{"compound": "4H-SiC", "space_group": "P6₃mc, hexagonal", "system": "sulfur-vacancy pair (S_C–V_C), 4H polytype, charge +1, spin 1/2, on the hexagonal site of C and the quasi-cubic site of C, about Cs symmetry", "method": "DD-PBE0 on HSE06 geometries", "combined contribution of all carbon atoms to the net spin magnetisation [electrons]": 0.36, "combined contribution of all sulfur atoms to the net spin magnetisation [electrons]": 0.00, "combined contribution of all silicon atoms to the net spin magnetisation [electrons]": 0.64}